Simulation summary

compound; space group; case; method; remark; result; experiment
TlRbBr3; Fm-3m, #225; -; HSEsol; -; "theoretical smallest valence-to-conduction band separation at the same k-point 1.65 eV; bandgap calculated with spin–orbit coupling (SOC) 0.80 eV; crystal density 4.62 g/cm³; energy above the convex hull of competing phases 42 meV atom⁻¹"; -
Ir3Ta3Ge2C; P6_3/mcm, #193; -; r²SCAN; -; volume 14.5 Å³/atom; -
CoLiH3; Pm-3m, #221; no spin; r²SCAN; -; theoretical band gap 0.00 eV; -
FeKCs2F6; P4/mmm, #123; -; r2SCAN+U; -; "crystal density 4.19 g/cm³; energy above the convex hull of competing phases 104 meV atom⁻¹"; -
MnV3B2; Amm2, #38; no spin; r²SCAN; -; "crystal density 6.39 g/cm³; E_coh 5.54 eV atom⁻¹; N(EF) 0.39 per eV per atom"; -
CoBaO3; Pbcm, #57; -; r2SCAN+U; -; "crystal density 5.30 g/cm³; energy above the convex hull of competing phases 124 meV atom⁻¹"; CoBaO3 (BaNiO3 type, P63/mmc): density 6.1 g/cm³
Rh12Fe3Ce; P4/mmm, #123; -; r²SCAN; -; "crystal density 11.24 g/cm³; E_coh 5.42 eV atom⁻¹; N(EF) 0.865 per eV per atom"; -
WRb2NF5; I4mm, #107; gap: HSE06, wavelength: 589, thickness: 500; r2SCAN with independent particles and HSE06's gap, where absorption reaches 1 per μm; by direct transitions alone, 0.44 eV above the indirect gap; E(α = 1 μm⁻¹) 5.17 eV; -